First-principles data

TaNbRu₂Ni₄ in Pmm2
functional: MACE-MPA-0 (machine-learned potential)
lowest q = 0 optical phonon frequency ν_opt (minus sign if imaginary): 112.0 cm-1

NaAc₂FeO₆ in Fm3̄m
functional: PBEsol
remark: not the ground state; without LO-TO splitting
ω_max(Γ): 738 cm-1

MoOBr₂ (molybdenum oxydibromide) in C2/m, P = 4 GPa
functional: r2SCAN+rVV10
atomic volume: 20 Å3/atom

Pt₂GeSn in Pmma
functional: PBEsol
electronic density of states near the Fermi level (within about 0.4 eV): 0.399 states/eV per atom
total energy with respect to the Pmmn-ordered phase: 50.78 meV/atom

C₁₄H₁₆N₂S₆ in P1̄, P = 4 GPa
functional: r2SCAN+D3(BJ)
lattice parameter a: 4.109 Å
lattice parameter b: 9.160 Å
c lattice constant: 9.616 Å
mass density: 1.898 g/cm^3
nearest-neighbor distance averaged over all atoms: 1.238 Å
d_avg (S site to first-shell neighbours): 1.738 Å

Hf2ZrNi4Ge2Si2 in Immm
functional: r2SCAN+rVV10
enthalpy of formation: -0.9 eV/atom

SrNiIn in Pnma
functional: HSE06
electronic density of states near the Fermi level (within about 0.4 eV): 0.491 states/eV per atom

NbWAu8 in P4/m
functional: TM
reflectivity at 589 nm: 51.48 %
real part of the complex refractive index at 589 nm: 3.705
extinction coefficient κ (λ = 589 nm): 2.900
real part of the complex refractive index at 193 nm: 1.304
extinction coefficient κ (λ = 193 nm): 2.098

BrI in Cmcm, -3% biaxial strain parallel to (001), zero out-of-plane strain
functional: HSE06+D3
remark: doubtful
hole effective mass (harmonic mean over directions): 1.365 m₀

VCu₂Ge in I4/mmm, under uniaxial strain of -1% in the [110] direction
functional: PBEsol
electronic density of states near the Fermi level (within about 0.2 eV): 0.854 states/eV per atom
mean Fermi velocity ⟨vF⟩: 3.246 10⁵ m/s
strain-induced change in total energy: 1.136 meV/atom
uniaxial stress σ (positive in tension): -2.739 GPa

YNaSn₂S₄ in P2/m
functional: LDA
enthalpy of formation: -1.2 eV/atom

antifluorite potassium hexachlororhenate in Fm3̄m, under uniaxial strain of -1.5% in the [001] direction
functional: PBEsol
remark: not the ground state
maximum spin magnetic moment on a single atom: 2.292 μB
strain-induced change in total energy: 0.363 meV/atom
uniaxial stress σ (positive in tension): -0.241 GPa
measured: unstrained K2ReCl6 (Fm-3m): ordered moment 2.6 μB (for Re, 4.2 K)

TiTaFeCo in F4̄3m
functional: MACE-MPA-0 (machine-learned potential)
lowest q = 0 optical phonon frequency ν_opt (minus sign if imaginary): 161.9 cm-1

HfZrPd12In2 in I4/mmm
functional: AM05
remark: doubtful: it includes the strain energy of another functional's geometry
enthalpy of formation: -0.7 eV/atom

TaMnPd₆ in P4/mmm, P = 15 GPa
functional: LDA
electronic density of states near the Fermi level (within about 0.2 eV): 0.295 states/eV per atom
spin polarization near the Fermi level: 38.25 %
maximum spin magnetic moment on a single atom: 3.632 μB
magneto-crystalline anisotropy energy per atom (positive values indicate an easy axis): -0.008 meV/atom
MAE density (easy axis if positive): -0.098 MJ/m³
orbital contribution to the magnetic moment of the most magnetic element: 0.032 μB

MgZnC in P4₂/mmc
functional: mBJ
median optical excitation energy: 4.575 eV